DFT results

## indium gallium oxide (amorphous, 3 In per 1 Ga), H atom (neighbours In at 1.84 Å (which has 5 O), In at 2.06 Å (5 O); nearest O at 2.44 and 2.75 Å) at interstitial H (charge -1; as H on metal; nearest metals In at 1.8 Å, In at 2.1 Å, In at 2.8 Å, In at 2.9 Å and In at 3.5 Å)
LAK on r²SCAN geometries results
remark: such values missed their lab check, which had only other elements; a learned potential made the glass; usually not the lowest form at this charge
²H quadrupolar coupling constant (C_Q): 0.055 MHz
η$_Q$: 0.20